First-principles data

compound	space group	case	theory	remark	result
PbSiGe2	P-4m2	at the lattice parameters of SnSiGe2	SCAN	doubtful	D(E) averaged from about 0.2 eV below to about 0.2 eV above EF 0.052 states/eV per atom
hcp Pt	P63/mmc	+3% biaxial strain in the (0001) plane	LAK	-	D(E) averaged from about 0.2 eV below to about 0.2 eV above EF 2.207 states/eV per atom; mean carrier speed at the Fermi energy 3.143 10⁵ m/s; E_strain 27.58 meV atom⁻¹; avg. in-plane stress (+ = tension) 7.756 GPa